Calculated properties

Q: What does DFT-PBEsol give for rs-AlN with 4.17 cation% Ga and 4.17 cation% La (relaxed lattice parameters and positions (zero stress), one Al₄₄Ga₂La₂N₄₈ SQS, no configurational averaging) (remark: the same calculation in r2SCAN+rVV10 missed its lab check)?
A: The ΔE relative to wurtzite is 334.2 meV per formula unit.